| compound | method | remark | 0 K thermochemical limit for the reaction [eV] |
|---|---|---|---|
| gas-phase dissociative electron attachment e⁻ + Sn(NEtMe)4 → Sn(NEtMe)3⁻ + NEtMe | PBE0-D3(BJ)//ωB97X-D3(BJ) | not checked against measurements | 0.05 |
| gas-phase dissociative ionization e⁻ + Ga(NEtMe)2 → Ga(NEtMe) + NEtMe⁺ (rearranged) + 2 e⁻ | B2GP-PLYP-D3(BJ)//ωB97X-D3(BJ) | not checked against measurements | 6.23 |
| gas-phase ion-pair formation e⁻ + SiF2(SMe) → SiF(SMe)⁺ + F⁻ + e⁻ | ωB97M-V//ωB97X-D3(BJ) | not checked against measurements | 10.18 |
| reaction AsI3(g) + e⁻ → AsI2(g) + I⁻(g) | ωB97M-V//ωB97X-D3(BJ) | not checked against measurements | -1.17 |